Simulation summary

r²SCAN run on Ru5RhAl6 (Cmmm) finished: colour CIELAB (L*) = 62, colour CIELAB (a*) = 12, colour CIELAB (b*) = -7, colour CIELAB (C*) = 14
r²SCAN run on Sc2Rh2Zn15 (R-3m) finished: colour CIELAB (L*) = 81, colour CIELAB (a*) = 3, colour CIELAB (b*) = 6, colour CIELAB (C*) = 7
r²SCAN run on CaPd5Sb3 (Cmcm) finished: colour CIELAB (L*) = 79, colour CIELAB (a*) = 0.00, colour CIELAB (b*) = 10, colour CIELAB (C*) = 10
r²SCAN run on Zr5CuSb3 (P63/mcm) finished: colour CIELAB (L*) = 76, colour CIELAB (a*) = -4, colour CIELAB (b*) = 9, colour CIELAB (C*) = 10
r²SCAN run on ScZr2Cu2 (P4/mbm) finished: colour CIELAB (L*) = 76, colour CIELAB (a*) = 0.00, colour CIELAB (b*) = 13, colour CIELAB (C*) = 13
r²SCAN run on ThMgSn (I4/mmm) finished: colour CIELAB (L*) = 77, colour CIELAB (a*) = 1, colour CIELAB (b*) = 0.00, colour CIELAB (C*) = 1
r²SCAN run on ZrGe2 (zirconium digermanide) (Cmcm) finished: colour CIELAB (L*) = 79, colour CIELAB (a*) = 1, colour CIELAB (b*) = 1, colour CIELAB (C*) = 2
r²SCAN run on Sr4AgAuN (Cmcm) finished: colour CIELAB (L*) = 65, colour CIELAB (a*) = -1, colour CIELAB (b*) = 5, colour CIELAB (C*) = 5